DFT (PBEsol) predicts that the band of the Si-O stretch of OH bonded to Hf and Si (one mode per cell) at the reacting site after the step O-SiMe3* + HfCl4 → O-HfCl3* + SiMe3Cl (earlier: SiMe3(NMe2) binds at O-H and loses NMe2 as HNMe2) on α-cristobalite SiO2(101) with 4.9 single silanols per nm² (1.6 nm² cell) (remark: not checked against measurements; the product may have lower forms; less sure, as it couples to atoms that were held; rough, from few k-points) has an infrared intensity (per cell, summed over both in-plane directions) of 440 km/mol.